{"formula": "orthorhombic WMo", "sg": "Cmmm", "xc": "AM05", "enthalpy of formation [eV per atom]": 0.0}
{"formula": "CsLiZnTe2", "sg": "P3m1", "xc": "optB86b-vdW", "enthalpy of formation [eV per atom]": -0.8}
{"formula": "monoclinic Pb2Sn2SeSTe2", "sg": "P2/m", "xc": "DFT (LDA)", "enthalpy of formation [eV per atom]": -0.4}
{"formula": "In7AsSb6", "sg": "R3m", "xc": "PET-MAD-S 1.6 (machine-learned potential)", "enthalpy of formation [eV per atom]": -0.2}
{"formula": "trigonal TiW3S6Te2", "sg": "P3m1", "xc": "DFT (PBEsol)", "remark": "doubtful: it includes the strain energy of another functional's geometry", "enthalpy of formation [eV per atom]": -0.7}
{"formula": "orthorhombic BaMnN3", "sg": "Cmcm", "xc": "r²SCAN+rVV10", "enthalpy of formation [eV per atom]": -0.7}
{"formula": "monoclinic MgCd5S4Se2", "sg": "Cm", "xc": "AM05", "enthalpy of formation [eV per atom]": -0.7}
{"formula": "tetragonal CaNiGeSi2", "sg": "I4mm", "xc": "DFT (r2SCAN)", "enthalpy of formation [eV per atom]": -0.5}